Simulation summary

| Crystal | Symmetry | System | experimental value | Method | Remark | Result |
|---|---|---|---|---|---|---|
| bassanite (Ca<sub>2</sub>(SO<sub>4</sub>)<sub>2</sub>·H<sub>2</sub>O) | C2 | - | refractive index 1.55 (bassanite, at 589 nm, in the basal plane) | r2SCAN shifted to the HSE06 gap | - | n<sub>b</sub>(589 nm) 1.60; refractive index at 4° from [001] at a wavelength of 589 nm 1.60; n(589 nm) nearly ⊥ bc 1.62 |
| monoclinic Sc<sub>2</sub>NiPtSb<sub>2</sub> | Pm | 121Sb Mössbauer effect | - | r2SCAN meta-GGA | - | mean isomer shift δ with respect to InSb 2.27 mm/s |
| tetragonal La<sub>2</sub>Zn<sub>5</sub>Si<sub>3</sub> | P4mm | - | - | r2SCAN meta-GGA | - | interband ε<sub>2</sub> averaged over 800–2500 nm 38 |
| tetragonal Mn<sub>6</sub>CoRh | P4/mmm | - | - | r2SCAN meta-GGA | - | mean net atomic charge of Mn from Bader analysis 0.29 e; mean net atomic charge of Co from Bader analysis -0.60 e; mean net atomic charge of Rh from Bader analysis -1.16 e |
| tetragonal CaIrPdGe<sub>2</sub> | I-4m2 | - | - | r2SCAN meta-GGA | - | EFG tensor eigenvalue V<sub>zz</sub> for Ca -1.37 ×10²¹ V/m²; (V<sub>xx</sub> − V<sub>yy</sub>)/V<sub>zz</sub> at the Ca site 0.00; magnitude of the Ca quadrupole coupling constant 1.35 MHz; highest Ca NQR frequency 0.289 MHz; EFG tensor eigenvalue V<sub>zz</sub> for Pd 2.67 ×10²¹ V/m²; (V<sub>xx</sub> − V<sub>yy</sub>)/V<sub>zz</sub> at the Pd site 0.00 |
| RbPmTe2 | R-3m | - | - | r2SCAN+rVV10 shifted to the HSE06 gap | 4f levels left out | calculated absorption onset energy minus bandgap 0.83 eV; direct optical absorption onset E<sub>onset</sub> at 10 μm⁻¹ 2.83 eV; absorption coefficient at 589 nm from direct transitions 0.00 per μm; limiting efficiency of a 0.5-micrometre-thick solar cell based on the direct absorption spectrum 5.3 % |
| triclinic RbInBr<sub>6</sub> | P1 | - | - | r2SCAN+rVV10 | - | minimum Br–Br interatomic distance 2.40 Å; In–Br nearest-neighbor distance 2.52 Å; Rb–Br nearest-neighbor distance 3.49 Å |
| monoclinic Tl<sub>2</sub>Fe<sub>2</sub>Br<sub>7</sub> | Cm | - | - | r2SCAN+U+rVV10 | - | calculated E<sub>g</sub> (direct) 1.87 eV; calculated E<sub>g</sub>^SOC 1.77 eV |